Calculated properties

Task: estimate the MACE-MPA-0 (machine-learned potential) result for calcium magnesium boride (CaMgB8) (#31).
Answer: atomic volume 9 Å3/atom

Q: What does BEEF-vdW give for a (100) film of PdAuSn6Sb2 (about 12 Å thick (on the ordered crystal's own axes), with In for the outermost Sn) (remark: doubtful: the cells may differ in a second way, such as a distortion that only some of them made, so their differences needn't come from the stated change)?
A: The DOS within ~0.2 eV of E_F is 0.409 states/eV per atom.

Task: estimate the TASK result for a (11-20)-oriented Cd2HgSSe2 surface (#156) (4.3 Å thick film).
Answer: EA 3.2 eV

Q: What does BLYP give for an iridium-on-copper substitution in CuBC4N4 (#215) (substituted fraction x = 1/4) (remark: doubtful: it includes the strain energy of another functional's geometry)?
A: The substitutional energy is 1.5 eV.

Q: What does SevenNet-0+D3(BJ) (machine-learned potential) give for a sulfur-on-selenium substitution (site 2 of 3) in SrPSe3 (#14) (substituted fraction x = 1/24)?
A: The substitutional energy is -0.4 eV.

Q: What does hybrid DFT (HSE06) give for the (001) surface of Sn3GeO8 (Immm) (10.0 Å film)?
A: The calculated band gap is 2.4 eV.

Task: estimate the hybrid DFT (HSE06) result for a neutral calcium-on-palladium antisite defect in CaPdCuGa intermetallic (#160) (32-site supercell).
Answer: DOS within ~0.4 eV of E_F 0.371 states/eV per atom

Q: What does DFT (PBEsol) give for a vanadium-on-silver substitution in delafossite AgInO2 (substituted fraction x = 1/13) (remark: doubtful: the moment doesn't fit the electron count, so bands are partly filled on this k-mesh)?
A: The net spin magnetisation per cell is 2.697 μB and the largest on-site spin moment is 1.646 μB.

Task: estimate the DD-r²SCANH result for a sulfur-on-oxygen substitution in Ba2SrSeO6 (#225) (substituted fraction x = 1/24).
Answer: calculated largest energy gap near the Fermi level 5.066 eV and calculated gap between the highest occupied and lowest unoccupied levels 5.066 eV

Q: What does r²SCAN+rVV10+SOC give for a (100)-oriented Ag2SnS2Te surface (#36) (6.1 Å thick film) (remark: doubtful: it includes the strain energy of another functional's geometry)?
A: The γ_surf is 0.3 J m⁻².

Task: estimate the r²SCAN+SOC result for a neutral rhodium-on-gallium antisite defect (site 1 of 3) in HfRh4Ga3 intermetallic (#123) (32-site supercell).
Answer: DOS within ~0.4 eV of E_F 0.406 states/eV per atom

Q: What does DFT (PBEsol) give for Au4InSi (P-1)?
A: The DOS within ~0.4 eV of E_F is 0.329 states/eV per atom.

Task: estimate the r²SCAN+rVV10 result for niobium tungsten molybdenum selenide (NbWMo2Se8) (#44).
Answer: a-axis lattice constant 3.348 Å, lattice parameter b 25.99 Å and lattice parameter c 5.795 Å

Task: estimate the DFT (r2SCAN) result for Ti substituting for Mo in Mo2Ga2C (P63/mmc) (1 in 16).
Answer: a-axis lattice constant 3.040 Å, lattice parameter c 18.02 Å, average bond length at the dopant site (3 nearest neighbors) 2.096 Å and volumetric strain based on volume per atom 0.056 %

Task: estimate the TM result for a (001)-oriented Sb5Se8 surface (#216) (11.7 Å thick film) (remark: doubtful: it includes the strain energy of another functional's geometry).
Answer: γ_surf 0.2 J m⁻²

Q: What does hybrid DFT (HSE06) give for the (100) surface of GaAl4N2P3 (I-4m2) (7.2 Å film)?
A: The calculated smallest direct gap is 1.269 eV.